Computed values

cubic SnSe2(0 0 1) (Fd-3m), film 5.5 angstroms in thickness / PBEsol+D3(BJ) / CBM depth below vacuum 4.7 eV; vs experiment: SnSe2 (P-3m1): electron affinity = 5.18 eV (n-type)
CsCl-type PtAl(1 1 0), film 19.7 angstroms in thickness / WC / density of states within about 0.2 eV of the Fermi energy 0.348 states/eV per atom
hexagonal WSTe (P63mc), sheet, layer count 2 / HSEsol (remark: doubtful) / ionisation energy 3.5 eV
rock-salt TaC (Fm-3m), (001) surface, 8.9 Å film / PBE (remark: doubtful: it includes the strain energy of another functional's geometry) / surface formation energy 1.5 J m⁻²; vs experiment: TaC (phase not stated): mean surface energy = 1.29 J/m² (1373 K)